Rb3Ba2USe6 in C2/m by r2SCAN+rVV10 => energy above the ground-state hull 0.0 meV atom⁻¹, cohesion energy 4.24 eV atom⁻¹, theoretical density 4.90 g/cc, ΔE_f with SOC -1.818 eV atom⁻¹
Hf5MoZn4 in P4/mmm by r2SCAN => volume 17.9 Å3/atom